First-principles data

* Cd2SnSiAs4 in I-42m, neutral copper at an interstitial site (Cu_i), 32-atom host supercell: r2SCAN max. displacement of host atoms 0.178 angstrom